Task: estimate the rev-vdW-DF2 result for the SiH3CH3 adsorbate on a C54-type TiSi2(111) slab with Si termination and 1.7 preadsorbed C6H6 per nm² (periodic surface cell of 1.82 square nanometres) (remark: an adsorbed state may be short-lived).
Answer: longest Si-H bond length within the adsorbate 1.89 Å